r2SCAN + spin-orbit coupling gives mobile electrons in Ba2SrS3 (P-3m1, no. 164) a Seebeck coefficient at 600 K (doping 1e+18 per cm³) of -593 μV/K, a Seebeck coefficient at 600 K (doping 1e+19 per cm³) of -395 μV/K, a Seebeck coefficient at 600 K (doping 1e+20 per cm³) of -205 μV/K and a Seebeck coefficient at 600 K (doping 1e+21 per cm³) of -62 μV/K.
r2SCAN gives Pt2Te (P63/mmc, no. 194) a highest phonon frequency of 192 cm-1, a mean phonon frequency of 115 cm-1, a Debye temperature of the mean phonon frequency of 220 K, a widest phonon gap of 0 cm-1, a zero point energy of 21.3 meV/atom and an isochoric specific heat at 298 K of 0.140 J/(g K).
r2SCAN gives KCu2VS4 (Ama2) an elastic constant (C44) of 9.9 GPa, an elastic constant (C55) of 8.2 GPa and an elastic constant (C66) of 7.4 GPa.
r2SCAN gives marcasite-type FeP2 (Pnnm) (at 300 K) a frequency below which heat is carried (50%) of 198 cm-1 and a frequency below which heat is carried (90%) of 333 cm-1.
r2SCAN+rVV10 predicts that C12H8Br2FeN4 (Pnnm) (remark: has imaginary modes; without LO-TO splitting) has a highest zone-center phonon frequency of 3225 cm⁻¹.
r2SCAN+U and HSE06 predicts that BaLa2Cr2O7 (I4/mmm, no. 139) has an electronic permittivity of 4.71, an ionic permittivity of 16.1, a refractive index of 2.17, a birefringence of 0.046, a reflectance below the gap of 0.136 and an electronic polarisability of 20.8 Å³ per formula unit.
r2SCAN predicts that Zn2Si2SbAs3 (C2, no. 5) has a strongest Raman line of 199 cm-1, a strongest Raman line percent of area of 21, a strongest Raman line efficiency of 2400 ×10⁻⁹ per cm per sr, a total Raman efficiency of 12000 ×10⁻⁹ per cm per sr and a mean electronic permittivity of 12.06.
HSE06 + spin-orbit coupling predicts that mobile electrons in double perovskite Ca2AlTaO6 has a Seebeck coefficient at 600 K (doping 1e+18 per cm³) of -699 μV/K, a Seebeck coefficient at 600 K (doping 1e+19 per cm³) of -502 μV/K, a Seebeck coefficient at 600 K (doping 1e+20 per cm³) of -309 μV/K and a Seebeck coefficient at 600 K (doping 1e+21 per cm³) of -144 μV/K.
HSE06 + spin-orbit coupling predicts that holes in CdZnO2 (Pmn21, no. 31) has a highest power factor over relaxation time (300 K) of 19 ×10¹⁰ W/(m K² s), a highest power factor over relaxation time (600 K) of 48 ×10¹⁰ W/(m K² s) and a highest power factor over relaxation time (900 K) of 72 ×10¹⁰ W/(m K² s).
r2SCAN gives SmSnF7 (P21/c, no. 14) (temp. 300 K) a lattice thermal conductivity of 2.2 W/(m K), an isotopically pure lattice thermal conductivity of 2.2 W/(m K), a lattice thermal conductivity in 100 nm grains of 1.8 W/(m K), a lattice thermal diffusivity of 0.95 mm²/s, an isochoric heat capacity of 2.30 MJ/(m³ K) and a heat capacity weighted anharmonic linewidth percent of frequency of 3.1.
r2SCAN+U and HSE06 predicts that CaNiPd3O8 (R-3m) has an electronic permittivity of 5.44, an ionic permittivity of 3.58, a refractive index of 2.33, a birefringence of 0.900, a reflectance below the gap of 0.160 and an electronic polarisability of 24.8 Å³ per formula unit.
r2SCAN predicts that C15 TiCo2 (temp. 300 K) has a frequency below which heat is carried (50%) of 119 cm-1 and a frequency below which heat is carried (90%) of 208 cm-1.